RPBE//rev-vdW-DF2 run on the reaction CHOH* → HCO* + H* on Si-terminated MnP-type RhSi(011) (axes b < a < c) (remark: not checked against measurements) finished: reaction energy at infinite separation of the adsorbed species = -0.35 eV